formula  space group  system  theory  remark  result  experiment
AgTe  Pnma  -  PBE  -  theoretical Eg (direct) 0.343 eV  band gap 0.73 eV (orthorhombic)
MnFeNi2  Pmmm  -  PBEsol  -  DOS near EF (about ±0.2 eV) 0.958 states/eV per atom; average Fermi velocity 2.917 10⁵ m/s; degree of spin polarisation around EF -37.92 %; largest atomic spin magnetic moment 3.125 μB  -
MoRhIr2  P3m1  -  vdW-DF-cx  doubtful: it includes the strain energy of another functional's geometry  E_f -0.12 eV/atom  -
PdPtSe2  P-3m1  -  SevenNet-0 (machine-learned potential)  without LO-TO splitting  highest phonon wavenumber at q = 0 (without LO–TO splitting) 138 cm⁻¹  -
Sb2SnTe4  -  freestanding sheet  HSE06  -  theoretical Eg (direct) 0.985 eV  -
O5V2  -  freestanding sheet, +1.2% uniaxial strain along a shortest lattice vector  PET-OMAD-S+D3(BJ) (machine-learned potential)  -  strain energy Es 0.825 meV per atom; σ2D (uniaxial, tensile positive) 0.808 N/m  -
Te  Pm-3m  -2% uniaxial strain along [110]  WC+SOC  -  DOS near EF (about ±0.2 eV) 0.579 states/eV per atom; average Fermi velocity 14.18 10⁵ m/s  -
GaPSe4  I-4  -3.6% biaxial strain in the (001) plane, other dimensions held  GLLB-SC  -  conduction-band effective mass 0.64 m₀  -
Ga2SeS  -  sheet, +1% uniaxial strain along a shortest lattice vector  PW91  doubtful  harmonic average of the effective mass of holes over crystal directions 2.107 m₀  -
ordered W0.5Mo0.5S2  P-6m2  +3% uniaxial strain along [11-20]  rev-vdW-DF2  -  average Poisson strain -0.605 %  -
CMoNTi3  Imm2  +1.5% uniaxial strain along [010]  PBEsol  -  DOS near EF (about ±0.2 eV) 0.456 states/eV per atom; strain energy Es 2.731 meV per atom; uniaxial tensile stress (negative in compression) 4.984 GPa  -
InN6Sc5  P2/m  -1% uniaxial strain along [010]  PBE  -  lowest q = 0 optical phonon frequency ν_opt (minus sign if imaginary) 122.6 cm⁻¹  -